Simulation summary

Within DFT-PBEsol, 2H-SiC (space group P63mc) (+2.25% shear strain between [0001] and [1-100]) is found to have a mean NN distance of 1.878 angstrom, a minimum first-shell coordination distance d_min of Si of 1.877 angstrom and a maximum distance from Si to its first-shell neighbors of 1.897 angstrom.

Within DFT-r2SCAN, ordered TiTa0.5Nb0.5N2 (space group R3m) (+1.6% biaxial strain in the (0001) plane, other dimensions held) is found to have a mean NN distance of 2.164 angstrom, a minimum first-shell coordination distance d_min of Ta of 2.186 angstrom and a maximum distance from Ta to its first-shell neighbors of 2.203 angstrom.

Within DFT-PBEsol, ordered In1.5Al0.5O3 (space group R3) (+1.5% uniaxial strain along [1-100], other dimensions held) is found to have a mean NN distance of 2.005 angstrom, a minimum first-shell coordination distance d_min of Al of 1.920 angstrom and a maximum distance from Al to its first-shell neighbors of 1.999 angstrom.

AuZn intermetallic (space group Pm-3m) (on the lattice of CuZn) was studied in DFT-PBEsol, where its mean NN distance equals 2.523 angstrom and its average of the 8 shortest interatomic distances from the Au site equals 2.523 angstrom.